DFT results

Calculations on the rocksalt HfN (100) surface [Fm-3m] with learned potential, on a structure that it relaxed and DFT didn't yield a H adsorption energy from a machine-learned potential (geometry optimized with that potential, not DFT) of -0.49 eV, an adsorption energy of OH predicted by a machine-learned interatomic potential on its own optimized structure, with no DFT optimization of -1.87 eV and a H adsorption energy minus OH adsorption energy from a machine-learned potential (geometry optimised with that potential, not DFT) of 1.38 eV.

Calculations on FeIn3 [P42/mnm] with r2SCAN+rVV10 yield a maximum local magnetic moment of 2.32 μB, a magnetic polarization J of 0.27 T, a magnitude of the spin polarization at the Fermi level of 95 % and an energy of the lowest non-ferromagnetic order relative to the ferromagnetic state of 25 meV per magnetic atom.

With r²SCAN, we obtain for B3Hf2 [Cmcm] a density of 11.67 g/cm³, a decomposition energy (negative if stable) of 7 meV per atom, an atomization energy per atom of 7.21 eV/atom and a DOS(EF) of 0.23 per eV per atom.

With r²SCAN, we obtain for Lu2ZrO5 [Cmcm] a bulk modulus B of 159 GPa.

Calculations on AlMn6Sn5Zr [P-6m2] with r²SCAN yield a V/N of 18 A^3/atom.

Calculations on AgAl2CuS4 [I-42m] with r2SCAN+rVV10 yield a density of 3.77 g/cm³, a decomposition energy (negative if stable) of 38 meV per atom and an atomization energy per atom of 4.28 eV/atom.

With ensemble Monte Carlo (on r2SCAN's valleys corrected by HSE06), we obtain for chalcopyrite As2MgSn (bands: hse06, direction: fastest, kelvin: 300, field: 100, length: 50) a mean electron velocity over the first 50 nm of travel (E = 100 kV/cm) of 4.30 10⁷ cm/s and a μe along the field (Monte Carlo) of 3600 cm²/(V s).

With the study of adsorption in HSE06+D4 (starting from r2SCAN's structures), we obtain for the MgSe3Zn2 (010) surface [Cc] an energy of adsorption of CO from the D4-corrected HSE06 hybrid functional of -0.56 eV.